First-principles data

We ran r²SCAN+rVV10 on B1 HoS (100) grown on tetragonal Sr2TiO4 (001) and found that its shortest nearest-neighbor distance across the interface is 2.17 Å and its potential step due to the interface dipole is 1.22 eV.
When an ErSb/Ga2AsP (001) Schottky contact is calculated with r²SCAN with HSE06 band edges (remark: this method failed a lab check: a barrier's change between two contacts on one III–V crystal; this method failed a lab check: a barrier's change between two nitrides or other such compounds on Si or Ge; 4f levels left out), the n-type barrier height is 0.60 eV and the p-type barrier height is 1.20 eV.